| Crystal | Symmetry | Case | Theory | Remark | Result |
|---|---|---|---|---|---|
| vitreous SrTiO₃ | - | reaction Sr-O + HF → Sr-F + H-O of one molecule with one Sr-O bond, single 2.66 Å bond chosen for low E_TS, 7 O around the attacked Sr, 1 Ti and 3 Sr around the leaving O, whose other bonds make 81°, 107° and 136° with this one | PBE0-D3(BJ) on r²SCAN+rVV10 geometries | the same calculation in r2SCAN+rVV10 missed its lab check on reaction energies; a learned potential made the glass; other bonds change too; the search is unsure in glasses with a metal; the molecule falls apart with no barrier; the attacked bond doesn't fully break | net reaction energy E_rxn (reference: molecule in vacuum and empty glass matrix, negative values favorable) -1.40 eV |
| niobium trialuminide | I4/mmm, tetragonal | Au_Al, lowest-energy inequivalent site | RPBE on r²SCAN geometries | not checked against measurements | heat of solution of gold (references: bulk Au and bulk Al) 0.23 eV |
| reaction MoH2Cp2* → MoHCp2* + H* on Mo(321) precovered with 10.8 O per nm² | - | 1.67 nm² of surface per periodic cell | r²SCAN+rVV10//rev-vdW-DF2 | the same calculation in rev-vdW-DF2 missed its lab check on clean surfaces' barriers; an adsorbate's ring lies on the surface, and has nearly left its metal; an adsorbed state may be short-lived; it may split as it lands; no saddle, as the path falls straight to the products; the top lies below the separated reactants or products | E_max(proposed path) − E(adsorbed reactant) -0.04 eV |
| orthorhombic (Pca2_1) Hf₀.₅Zr₀.₅O₂(111) ferroelectric capacitor with Ru(0001) electrodes at zero bias | - | 6 cation planes thick, ordered alloy, hcp Ru strained to fit the film, abrupt single-domain model, polarization counted from cubic fluorite, with Mo in place of the metal of the electrode's first plane at its top interface, at the top electrode | RPBE on r²SCAN+rVV10 geometries | the same calculation in r2SCAN+rVV10 missed its lab check; includes any change in the interface's bonding | n-type Schottky barrier for P away from the electrode relative to P toward it -0.13 eV |
| α-cristobalite SiO₂ (101) with a trimethylsiloxy grafting density of 2.4 nm⁻² and a surface OH density of 2.4 nm⁻² | - | C atom (in a molecule with no bond to the surface; bonded to H and 2 N; C-N 1.32 to 1.34 Å) of intact adsorbed 1,2,4-triazole, coverage = 0.61/nm2 | r²SCAN+rVV10 | one of several forms of this termination | bond distance R(C–H) 1.08 Å; height relative to the topmost heavy atom of the surface before adsorption 0.0 Å |
| amorphous indium-gallium oxide (3:1 In:Ga) | - | Ga atom (bonded to 6 O; 2.41 Å from the defect) at two interstitial H from a split H2 (charge 0; as one H on metal and a hydroxyl; the metals nearest to either H are In at 1.9 Å, In at 2.4 Å, Ga at 2.4 Å, In at 2.5 Å and In at 2.9 Å) | DFT-r2SCAN | not checked against measurements; a learned potential made the glass; with the core hole its sign may differ | initial-state Ga 1s core-level shift (CLS) from the mean Ga binding energy in the defect-free film -0.10 eV; Ga 1s binding energy shift in the initial-state approximation, relative to the same atom without the defect 0.19 eV |
| anatase titanium(IV) oxide | I4₁/amd, tetragonal | Co_Ti, total spin moment of 3 μB in the 0 charge state and 4 μB in the -1 charge state, with a metastable structure in the 0 charge state | DFT-HSE06 | the same atoms are lower as another defect; a lower electronic state was found; the host also self-traps holes; such energies were too low in their lab check | Franck-Condon photoionization energy for hole release from charge 0 2.02 eV |
| aluminium nitride | - | Ga_Al–Hf_Al center, in the q = +1 charge state | DFT-r2SCAN | such values missed their lab check, which had only other elements | initial-state Al 2p BE shift vs. pristine bulk (one atom at 3.9 Å from the defect center, lower-valued of 2 distinct environments there) 0.34 eV; initial-state Al 2p core-level shift (CLS, binding-energy scale) from pristine bulk for one atom in the shell 3.9 Å from the defect center, higher in value of the shell's 2 site classes 0.55 eV; initial-state Al 2p core-level binding energy shift relative to the pristine crystal, averaged over 2 atoms at 4.5 Å from the defect center (lower value of 2 inequivalent site types at that distance) 0.28 eV; initial-state ΔE_B(Al 2p) w.r.t. perfect crystal (avg. of 2 atoms at r = 4.5 Å from defect center, higher-valued of 2 site types at this r) 0.54 eV |
| the aqueous cleavage of the Si-O bond of Si(OH)3-OAs(OH)2 (a cluster model of arsenic-doped oxide) by HF with H3PO4 | - | 3 further explicit waters, etchant at 1 mol/L, its parts already together, associative path | LC-ωPBE-D3(BJ)/SMD//B3LYP-D4 | this method missed its lab check | relative Gibbs energy of the pre-reactive complex (25 °C, separated reactants as zero) 13.9 kJ/mol; G(TS1) − G(separated reactants) for Si–F bond formation with H transfer at 25 °C 51.0 kJ/mol; G_rel of the 1st intermediate (adduct, T = 25 °C, referenced to separated reactants) 19.3 kJ/mol; TS2 free energy referenced to the free reactants (H-transfer step, T = 25 °C) 23.4 kJ/mol; Gibbs energy ΔG of the 2nd intermediate (addition complex) relative to the infinitely separated reactants at 25 °C 23.2 kJ/mol; free energy at 25 °C of the third activated complex (cleavage of the Si-O bond) with the separated reactants taken as zero 39.4 kJ/mol |
| amorphous Ga-Zn oxide (Ga:Zn = 1:5) | - | Zn atom (bonded to 4 O; 3.86 Å from the defect) at interstitial H (charge -1; as a hydroxyl; nearest metals Zn at 2.5 Å, Zn at 2.5 Å, Zn at 3.3 Å, Zn at 3.4 Å and Zn at 3.6 Å) | HSE06 on r²SCAN geometries | such values missed their lab check; a learned potential made the glass; it may ionize in a larger cell; metals trap two of the electrons, and in HSE06 such forms are almost never as stable as charge +1 | ⁶⁷Zn quadrupole coupling constant (C_Q) 21.4 MHz |
| Zr(CH3O)(MeCp)2(CH3) adsorbed on Al-terminated D023-ZrAl3(110) | - | - | detailed balance with unit sticking on rev-vdW-DF2 | this method missed its lab check on binding energies | log10 k_des(200 °C) in s⁻¹ 7.0; log10 k_des(300 °C) in s⁻¹ 9.2; log10 k_des(400 °C) in s⁻¹ 10.7 |
| gallium monophosphide | - | Os_Ga, net spin moment: 0 μB for charge +1, 1 μB for charge 0 | DFT-r2SCAN | such barriers missed their lab check, and real ones can be far lower | Marcus activation energy for electron capture by the defect in charge state +1 1.18 eV; hole capture barrier E_b (classical, CCD, initial charge state q = 0) 0.66 eV; Marcus barrier for hole capture in charge state 0 0.53 eV |
| silicon-doped GaP (F-43m) with a dopant concentration of 7.7×10²⁰ atoms/cm³ (3.12% of the gallium replaced) | - | periodically repeated neutral dopants, lattice constants fixed at the undoped r2SCAN values, no SOC | HSE06 on r²SCAN geometries | this method missed its lab check; the sampled k-points may miss some valleys | Fermi energy E_F above the valence-band maximum (VBM) 2.423 eV; electron optical mass 0.438 m₀; unscreened free-carrier plasma energy 1.56 eV |
| low-density non-crystalline InGaZnO₄ (mass density 5.24 g/cm³) | - | O atom (neighbours Zn at 1.99 Å (which has 4 O), Zn at 2.08 Å (4 O), In at 2.10 Å (5 O), In at 2.19 Å (6 O)), sample 6, generated by quenching, no defect introduced, smeared by 1 eV, energy axis anchored to the peak position measured for ZnO | r²SCAN with a full core hole | not checked against measurements; a learned potential made the glass | oxygen K-edge photoabsorption cross section at peak 1 of 2 1.20 Mb; O K-edge XAS intensity at the top of peak 2 of 2 (as a cross section) 0.69 Mb |
| SiH₃Cl* → SiH₂Cl* + H* on Co/Si-terminated CoSi(100) with 1.9 Cp/nm² preadsorbed | - | 1.56 nm² of surface per periodic cell | r²SCAN+rVV10//rev-vdW-DF2 | not checked against measurements; it may split as it lands; the slab's lower magnetic state isn't used | ΔE of reaction with adsorbates at infinite separation -0.19 eV |
| gas-phase ligand exchange Ni(CH2CHCH2)Cp + SiF4 → NiCpF + SiF3CH2CHCH2 | - | - | transition-state theory with Eckart tunneling on ωB97M-V//ωB97X-D3(BJ) | not checked against measurements; needs a change of spin, so may be far slower; another path, which needs no crossing of spins, may set the rate | log10 of the high-pressure rate constant k_∞ (cm³ molecule⁻¹ s⁻¹) on the triplet potential energy surface at T = 100 °C -27.1; log10 of the high-pressure rate constant k_∞ (cm³ molecule⁻¹ s⁻¹) on the triplet potential energy surface at T = 200 °C -24.2; log10 of the high-pressure rate constant k_∞ (cm³ molecule⁻¹ s⁻¹) on the triplet potential energy surface at T = 300 °C -22.4; log10 of the high-pressure rate constant k_∞ (cm³ molecule⁻¹ s⁻¹) on the triplet potential energy surface at T = 400 °C -21.0 |
| InN(11-20) clean surface | - | reaction AlCl3(g) → AlCl2* + Cl* (dissociative adsorption; AlCl2 goes to the In atom and Cl to the N atom) at two bonded surface atoms (bare In and bare N), cell cross-section 1.40 nm² parallel to the surface | r²SCAN+rVV10 | - | Al-In distance in the product between the atoms that were meant to bond 2.61 Å; Cl-N bond length of the newly formed bond in the product 1.78 Å |
| unsupported (10-10) film of hexagonal (P-3m1) La₂O₃, 5 cation layers thick | - | Miller indices referred to a 3.9 × 3.9 × 6.1 Å cell, clean surface | PBEsol in Quantum ESPRESSO on r²SCAN+rVV10 geometries | not checked against measurements | specific surface energy (mean of both faces) 1.4 J m-2 |
| pristine iridium (111) substrate | - | surface Ir atom (bonded to H and 9 Ir; level with the adsorbate-free surface's top heavy atom; one of 3 alike) beside reacted SiH2(NMe2)2 (split into C4H12N2Si (on Ir) and 2 × H (on Ir)), coverage = 0.98/nm2 | r²SCAN ΔSCF on r²SCAN+rVV10 geometries | its lab check passed, but had no case like this; other products may be lower | E_B(Ir 4f7/2) (E_F = 0, calibrated to one experimental line) 60.36 eV; XPS chemical shift of Ir 4f7/2 from the substrate component -0.45 eV; Ir 4f7/2 BE shift from the substrate line (initial-state part only) -0.47 eV; final-state (screening) contribution to the Ir 4f7/2 binding energy shift from the substrate line 0.02 eV |
| β-Si₃N₄(0001) surface terminated with 6.0 F and 6.0 NH per nm² | - | etch step (*N)2(*NH)SiF + Cl(g) → (*N)2SiClF + *NH• (Cl• breaking the Si-N back bond (to *NH), from the Si side), simulation cell with a 1.50 nm² cross-section parallel to the surface | r²SCAN+rVV10 | this method missed its lab check on barriers; a higher saddle may lie on the way; a lower path may exist; any barrier to the etchant's arrival is left out; other bonds change too; semilocal DFT tends to lower or remove radicals' barriers; the saddle covers only a later part of the step; the saddle covers only part of the step; the saddle may be that of another motion | reverse activation energy 0.32 eV |
| amorphous Ta2O5 with 4.7 OH per nm² | - | surface O atom (bonded to Ta, and to Ta of the adsorbate; 1.3 Å below the adsorbate-free surface's top heavy atom) beside the adsorbed product of the step O-H* + Ta(NtBu)(NEt2)3 → O-Ta(NtBu)(NEt2)2* + HNEt2, coverage 0.79 per nm² | r²SCAN on r²SCAN+rVV10 geometries | one small patch, and a learned potential made the glass; the surface is metastable, as it has a lower form; the product may have lower forms | ground-state QTAIM charge of O -1.14 e; atoms-in-molecules (AIM) charge on O with the core vacancy present and its charge counted -0.71 e |
| oxygen vacancy in amorphous In–Y–O (In:Y = 5:1) | - | sample size 11 (sites that can act as electron traps), Fermi level at E_C | DFT-r2SCAN | a learned potential made the glass; not checked against measurements | percentage of sites with q = +2 as the lowest-energy charge state 91 %; percentage of sites with q = 0 as the lowest-energy charge state 9 % |
| amorphous InGaZnO_x (In/Ga/Zn molar ratio 10/1/1) | - | In atom (bonded to 6 O; 2.74 Å from the defect) at interstitial H (charge +1; as a hydroxyl; nearest metals In at 2.7 Å, In at 2.7 Å, In at 2.7 Å, In at 3.2 Å and In at 3.2 Å) | LAK on r²SCAN geometries | such values missed their lab check, which had only other elements; a learned potential made the glass; the structure isn't a minimum in HSE06 | C_Q(¹¹⁵In) 305 MHz |
| the aqueous cleavage of the Si-P bond of Si(OH)3-PH2 (a cluster model of phosphorus-doped silicon) by F⁻ | - | 3 further explicit waters, etchant at 1 mol/L, associative path | ωB97M-V/SMD//B3LYP-D4 | this method missed its lab check | electronic energy change from the isolated reactants to the product complex -112.4 kJ/mol |